According to r2SCAN, CaTi5Ag [P6/mmm] has a density of 4.65 g/cm³, an energy above competing phases of 299 meV/atom, a cohesive energy of 3.84 eV/atom and a states at Fermi level of 1.02 per eV per atom. At the r2SCAN+rVV10 level, Be2CON2 [Cmc21] shows a net magnetic moment of 0.00 μB/atom.